r²SCAN+rVV10 predicts that the ligand transfer F* + SiCl3(CH3) → Cl* + SiFCl2(CH3), which hands Cl to a top Si atom (originally bonded to 3 O and 1 F) on amorphous SiO2 with 4.1 F per nm² (1.45 nm² cell) (remark: one patch of a glass that a learned potential made; the surface is metastable, as it has a lower form) has an equilibrium length of the newly formed Cl-Si bond in the optimized product structure of 2.01 Å.